Computed values

| Crystal | Symmetry | Case | Method | Remark | Result |
|---|---|---|---|---|---|
| monoclinic Sn3TiS4Te4 | C2 | -1.5% biaxial strain in the (100) plane | r2SCAN meta-GGA | - | N(E) within ~0.4 eV of EF 0.340 states/eV per atom; E_strained − E_unstrained 1.472 meV/atom; half-trace of the in-plane stress tensor (compression negative) -0.559 GPa |
| orthorhombic CoMoTi4 | Cmmm | - | SCAN+rVV10 | doubtful: it includes the strain energy of another functional's geometry | enthalpy of formation -0.16 eV per atom |
| trigonal ZrAs2O6F2 | P-3m1 | +2.4% uniaxial strain along [0001] | HSE06+D3 | - | calculated VBM–CBM gap 5.90 eV |
| TiAl3-type Pd3In | I4/mmm | -2% biaxial strain in the (001) plane | GGA-PBEsol | - | calculated VBM–CBM gap 0.00 eV |